First-principles data

According to r2SCAN, NaYbP₂O₇ (#14) has an on-site magnetic moment m_Yb of 0.95 μ_B.

At the r2SCAN level, ZrTi2Fe9 (R-3m) shows an on-site magnetic moment m_Zr of -0.56 μ_B and an on-site magnetic moment m_Ti of -1.17 μ_B.